According to rev-vdW-DF2, Ni(PF₃) adsorbed on the Al/Ni termination of NiAl(110) has a shortest Ni_ads–Ni_surf distance of 2.30 Å, a d(Ni_ads–Al_surf), shortest of 2.50 Å, an intra-adsorbate Ni–P bond length of 2.06 Å and a longest F–P bond in the adsorbed species of 1.59 Å.